Calculated properties

compound  symmetry  case  theory  remark  result
iron tin germanide Fe<sub>3</sub>SnGe  R-3m  (01-12) slab, top layer FeGe, then 2 Fe  r2SCAN  -  μ<sub>loc</sub> (topmost Fe atoms) 2.81 Bohr magnetons
calcium vanadium oxide CaVO<sub>3</sub>  P-1  (010) slab, top layer O, then Ca  r2SCAN+U  -  μ<sub>loc</sub> (topmost V atoms) 0.71 Bohr magnetons
(101)-oriented KMnF<sub>4</sub>·H<sub>2</sub>O surface  C2/c  top layer K, then FH  r2SCAN+U  -  μ<sub>loc</sub> (topmost Mn atoms) 3.23 Bohr magnetons
barium vanadium oxide Ba<sub>3</sub>V<sub>2</sub>O<sub>7</sub>  I4/mmm  (001) slab, top layer BaO, then VO<sub>2</sub>  r2SCAN+U  The ionisation energy lies outside the usual range, so it may be wrong  μ<sub>loc</sub> (topmost V atoms) 0.75 Bohr magnetons
(10-10)-oriented intermetallic LaCo<sub>3</sub>Ga<sub>2</sub> surface  P6/mmm  top layer a half-occupied layer of Co, then Co  r2SCAN  -  μ<sub>loc</sub> (topmost Co atoms) 1.83 Bohr magnetons
neptunium silicide NpSi  Cmcm  (001) slab, top layer Si, then 2 Np  r2SCAN  -  μ<sub>loc</sub> (topmost Np atoms) 3.77 Bohr magnetons
calcium molybdenum oxide Ca<sub>2</sub>MoO<sub>4</sub>  Pbca  (100) slab, top layer O, then O and Ca<sub>2</sub>Mo  r2SCAN+U  -  μ<sub>loc</sub> (topmost Mo atoms) 0.88 Bohr magnetons
BaGdO2  R-3m  (10-11) surface, ending in half a plane of Gd over O  r2SCAN  -  μ<sub>loc</sub> (topmost Gd atoms) 6.80 Bohr magnetons
(001)-oriented Ca2 Cu1 Fe1 O3 Se1 surface  P4/nmm  top layer a half-occupied layer of Cu, then Se  r2SCAN  -  μ<sub>loc</sub> (topmost Fe atoms) 3.60 Bohr magnetons
MnV2O6  C2/c  (100) surface, ending in O over O, V and O  r2SCAN+U  -  μ<sub>loc</sub> (topmost Mn atoms) 4.06 Bohr magnetons
Sr2VO(AsO4)2  Cc  (010) surface, ending in 2 O over Sr and As  r2SCAN+U  -  μ<sub>loc</sub> (topmost V atoms) 0.74 Bohr magnetons
Fe2Ga2S5  P63/mmc  (0001) surface, ending in S over Ga  r2SCAN+rVV10  -  μ<sub>loc</sub> (topmost Fe atoms) 3.28 Bohr magnetons
(101)-oriented Ba1 Co1 O6 Se2 surface  Pnma  top layer Co, then O, 2 O and Se  r2SCAN+U  -  μ<sub>loc</sub> (topmost Co atoms) 2.52 Bohr magnetons
(001)-oriented alpha-copper(II) pyrophosphate surface  -  top layer Cu, then 2 O  r2SCAN  -  μ<sub>loc</sub> (topmost Cu atoms) 0.63 Bohr magnetons
(31-1)-oriented C<sub>6</sub>H<sub>8</sub>MnO<sub>4</sub> surface  C2/c  top layer H (out of HCO), then O (out of H<sub>2</sub>O), H, H (out of HC), C (out of HC), 2 H (out of H<sub>2</sub>O), C, H, CO (out of HCO) and MnHC<sub>2</sub>  r2SCAN+rVV10  -  μ<sub>loc</sub> (topmost Mn atoms) 4.09 Bohr magnetons
C14H20CoCuN4O12  P-1  (10-2) surface, ending in half a plane of H2O2 over H  r2SCAN+rVV10  -  μ<sub>loc</sub> (topmost Cu atoms) 0.62 Bohr magnetons; μ<sub>loc</sub> (topmost Co atoms) 2.60 Bohr magnetons